DFT results

Q: What does r2SCAN give for Ba3In2N4 [#52]?
A: The computed minimum vertical gap between the valence and conduction bands is 1.57 eV.

Task: estimate the HSE06 result for AcGaO3 [#74].
Answer: computed minimum vertical gap between the valence and conduction bands 5.02 eV and ρ_calc 9.35 g/cc

Task: estimate the HSE06 result for CeInNSe2 [#129].
Answer: computed minimum vertical gap between the valence and conduction bands 1.13 eV

Task: estimate the HSE06 result for K3SbTe3 [#198].
Answer: computed minimum vertical gap between the valence and conduction bands 2.40 eV